First-principles data

Task: estimate the HSE06 on r2SCAN geometries result for the nearest metal to an H on metal at an O vacancy holding one H (charge -1; with two electrons trapped on metals) in InGaZnO4 (amorphous, quench rate = 3 K/ps) (remark: such values missed their lab check; a learned potential made the glass; some sites may ionize in a larger cell; some sites include a lasting rearrangement of the glass; most sites are probably less stable than at charge +1).
Answer: size of the quadrupole coupling C_Q of ⁶⁷Zn (mean over 14 sites where that is Zn) 22.6 MHz, size of the quadrupole coupling C_Q of ⁶⁷Zn (lowest of 14 sites where that is Zn) 14.6 MHz, size of the quadrupole coupling C_Q of ⁶⁷Zn (highest of 14 sites where that is Zn) 39.0 MHz, scatter (1σ) of the size of the quadrupole coupling C_Q of ⁶⁷Zn (over 14 sites where that is Zn) 7.9 MHz, size of the quadrupole coupling C_Q of ⁶⁷Zn (mean over the 11 sites where it's bonded to 3 O and 1 H) 22.4 MHz and size of the quadrupole coupling C_Q of ⁶⁷Zn (mean over the 3 sites where it's bonded to 4 O and 1 H) 23.4 MHz

Task: estimate the DFT (r2SCAN) result for a metal with a share of the trapped electrons at interstitial H (charge -1; with two electrons trapped on metals) in amorphous Ga-Zn-O with Ga:Zn = 2:1 (remark: such values missed their lab check; a learned potential made the glass; some sites may ionize in a larger cell; some sites aren't minima in HSE06; most sites include a lasting rearrangement of the glass).
Answer: size of the quadrupole coupling C_Q of ⁶⁷Zn (mean over 21 sites where that is Zn) 23.5 MHz, size of the quadrupole coupling C_Q of ⁶⁷Zn (lowest of 21 sites where that is Zn) 11.6 MHz, size of the quadrupole coupling C_Q of ⁶⁷Zn (highest of 21 sites where that is Zn) 44.1 MHz, scatter (1σ) of the size of the quadrupole coupling C_Q of ⁶⁷Zn (over 21 sites where that is Zn) 10.2 MHz, size of the quadrupole coupling C_Q of ⁶⁷Zn (mean over the 3 sites where it's bonded to 2 O) 38.2 MHz and size of the quadrupole coupling C_Q of ⁶⁷Zn (mean over the 18 sites where it's bonded to 3 O) 21.1 MHz

Task: estimate the DFT (r2SCAN) result for the nearest metal to an H on metal at interstitial H (charge -1) in amorphous In-Ga-Zn-O (In:Ga:Zn = 3:1:2) (remark: such values missed their lab check; a learned potential made the glass; some sites aren't minima in HSE06; some sites include a lasting rearrangement of the glass; most sites probably have a lower form).
Answer: size of the quadrupole coupling C_Q of ⁶⁷Zn (mean over 13 sites where that is Zn) 14.9 MHz, size of the quadrupole coupling C_Q of ⁶⁷Zn (lowest of 13 sites where that is Zn) 9.7 MHz, size of the quadrupole coupling C_Q of ⁶⁷Zn (highest of 13 sites where that is Zn) 24.1 MHz, scatter (1σ) of the size of the quadrupole coupling C_Q of ⁶⁷Zn (over 13 sites where that is Zn) 4.8 MHz, size of the quadrupole coupling C_Q of ⁶⁷Zn (mean over the 6 sites where it's bonded to 3 O and 1 H) 15.7 MHz and size of the quadrupole coupling C_Q of ⁶⁷Zn (mean over the 7 sites where it's bonded to 4 O and 1 H) 14.3 MHz

Q: What does LAK on r2SCAN geometries give for the nearest metal to an H on metal at an O vacancy holding two H (charge +2) in amorphous In-Ga-Zn-O (In:Ga:Zn = 1:1:2) (remark: such values missed their lab check; a learned potential made the glass; some sites include a lasting rearrangement of the glass)?
A: The size of the quadrupole coupling C_Q of ⁶⁷Zn (mean over 6 sites where that is Zn) is 25.3 MHz, the size of the quadrupole coupling C_Q of ⁶⁷Zn (lowest of 6 sites where that is Zn) is 19.4 MHz, the size of the quadrupole coupling C_Q of ⁶⁷Zn (highest of 6 sites where that is Zn) is 38.3 MHz and the scatter (1σ) of the size of the quadrupole coupling C_Q of ⁶⁷Zn (over 6 sites where that is Zn) is 7.1 MHz.

Task: estimate the DFT (r2SCAN) result for a metal with a share of the trapped electrons at an O vacancy (charge 0) in amorphous In-Zn oxide (In:Zn = 1:1) (remark: such values missed their lab check; a learned potential made the glass; some sites may ionize in a larger cell; some sites include a lasting rearrangement of the glass).
Answer: size of the quadrupole coupling C_Q of ⁶⁷Zn (mean over 10 sites where that is Zn) 26.3 MHz, size of the quadrupole coupling C_Q of ⁶⁷Zn (lowest of 10 sites where that is Zn) 5.2 MHz, size of the quadrupole coupling C_Q of ⁶⁷Zn (highest of 10 sites where that is Zn) 55.0 MHz and scatter (1σ) of the size of the quadrupole coupling C_Q of ⁶⁷Zn (over 10 sites where that is Zn) 16.0 MHz

Q: What does HSE06 on r2SCAN geometries give for the nearest metal to an H on metal at an O vacancy holding two H (charge 0) in amorphous In-Ga-Zn-O (In:Ga:Zn = 2:1:1) (remark: such values missed their lab check; a learned potential made the glass)?
A: The size of the quadrupole coupling C_Q of ⁶⁷Zn (mean over 4 sites where that is Zn) is 23.2 MHz, the size of the quadrupole coupling C_Q of ⁶⁷Zn (lowest of 4 sites where that is Zn) is 18.6 MHz, the size of the quadrupole coupling C_Q of ⁶⁷Zn (highest of 4 sites where that is Zn) is 32.8 MHz and the scatter (1σ) of the size of the quadrupole coupling C_Q of ⁶⁷Zn (over 4 sites where that is Zn) is 6.5 MHz.

Q: What does LAK on r2SCAN geometries give for a metal with a share of the trapped electrons at interstitial H (charge -1; with two electrons trapped on metals) in amorphous Ga-Zn-O with Ga:Zn = 1:2 (remark: such values missed their lab check; a learned potential made the glass; some sites may ionize in a larger cell; most sites include a lasting rearrangement of the glass; most sites are probably less stable than at charge +1)?
A: The size of the quadrupole coupling C_Q of ⁶⁷Zn (mean over 38 sites where that is Zn) is 26.5 MHz, the size of the quadrupole coupling C_Q of ⁶⁷Zn (lowest of 38 sites where that is Zn) is 13.6 MHz, the size of the quadrupole coupling C_Q of ⁶⁷Zn (highest of 38 sites where that is Zn) is 48.4 MHz, the scatter (1σ) of the size of the quadrupole coupling C_Q of ⁶⁷Zn (over 38 sites where that is Zn) is 9.0 MHz, the size of the quadrupole coupling C_Q of ⁶⁷Zn (mean over the 7 sites where it's bonded to 2 O) is 42.1 MHz and the size of the quadrupole coupling C_Q of ⁶⁷Zn (mean over the 30 sites where it's bonded to 3 O) is 23.2 MHz.

Task: estimate the DFT (r2SCAN) result for a metal with a share of the trapped electrons at an O vacancy holding one H (charge -1; with two electrons trapped on metals) in amorphous Ga-Zn-O with Ga:Zn = 1:5 (remark: such values missed their lab check; a learned potential made the glass; some sites may ionize in a larger cell; some sites aren't minima in HSE06; most sites are probably less stable than at charge +1).
Answer: size of the quadrupole coupling C_Q of ⁶⁷Zn (mean over the 19 sites where it's bonded to 3 O) 18.2 MHz

Q: What does HSE06 on r2SCAN geometries give for a metal with a share of the trapped electrons at an O vacancy holding one H (charge -1; with two electrons trapped on metals) in amorphous In-Ga-Zn-O (In:Ga:Zn = 1:3:2) (remark: such values missed their lab check; a learned potential made the glass; some sites may ionize in a larger cell; some sites include a lasting rearrangement of the glass; most sites are probably less stable than at charge +1)?
A: The size of the quadrupole coupling C_Q of ⁶⁷Zn (mean over 11 sites where that is Zn) is 24.7 MHz, the size of the quadrupole coupling C_Q of ⁶⁷Zn (lowest of 11 sites where that is Zn) is 13.1 MHz, the size of the quadrupole coupling C_Q of ⁶⁷Zn (highest of 11 sites where that is Zn) is 45.9 MHz, the scatter (1σ) of the size of the quadrupole coupling C_Q of ⁶⁷Zn (over 11 sites where that is Zn) is 13.5 MHz, the size of the quadrupole coupling C_Q of ⁶⁷Zn (mean over the 3 sites where it's bonded to 2 O) is 44.7 MHz and the size of the quadrupole coupling C_Q of ⁶⁷Zn (mean over the 8 sites where it's bonded to 3 O) is 17.2 MHz.

Task: estimate the LAK on r2SCAN geometries result for the nearest metal to an H on metal at an O vacancy holding one H (charge -1; with two electrons trapped on metals) in amorphous In-Zn-O with In:Zn = 2:1 (remark: such values missed their lab check; a learned potential made the glass; most sites may ionize in a larger cell; some sites aren't minima in HSE06; some sites include a lasting rearrangement of the glass; most sites are probably less stable than at charge +1).
Answer: size of the quadrupole coupling C_Q of ⁶⁷Zn (mean over 8 sites where that is Zn) 19.3 MHz, size of the quadrupole coupling C_Q of ⁶⁷Zn (lowest of 8 sites where that is Zn) 9.6 MHz, size of the quadrupole coupling C_Q of ⁶⁷Zn (highest of 8 sites where that is Zn) 31.7 MHz and scatter (1σ) of the size of the quadrupole coupling C_Q of ⁶⁷Zn (over 8 sites where that is Zn) 6.8 MHz

Q: What does HSE06 on r2SCAN geometries give for the metal atom (of those within 4 Å) whose 1s level changes most at interstitial H (charge +1) in amorphous In-Zn oxide (In:Zn = 1:3) (remark: such values missed their lab check; a learned potential made the glass; some sites include a lasting rearrangement of the glass)?
A: The size of the quadrupole coupling C_Q of ⁶⁷Zn (mean over 25 sites where that is Zn) is 27.4 MHz, the size of the quadrupole coupling C_Q of ⁶⁷Zn (lowest of 25 sites where that is Zn) is 7.8 MHz, the size of the quadrupole coupling C_Q of ⁶⁷Zn (highest of 25 sites where that is Zn) is 57.4 MHz, the scatter (1σ) of the size of the quadrupole coupling C_Q of ⁶⁷Zn (over 25 sites where that is Zn) is 14.6 MHz, the size of the quadrupole coupling C_Q of ⁶⁷Zn (mean over the 5 sites where it's bonded to 3 O) is 50.6 MHz and the size of the quadrupole coupling C_Q of ⁶⁷Zn (mean over the 20 sites where it's bonded to 4 O) is 21.7 MHz.